C_Si near the SiO₂/4H-SiC polar-face interfaces (model 3), Si face ((0001)) of 4H-SiC in contact with SiO₂, interface 1, 0.8 Å in on the 4H-SiC side, 3 C + 1 O neighbours bonded
functional: TASK
remark: one site in one model; shallow levels aren't counted
stable charge state q at EF = EV (4H-SiC): 0.00 e
lowest-formation-energy charge state at the 4H-SiC conduction band minimum: -2 e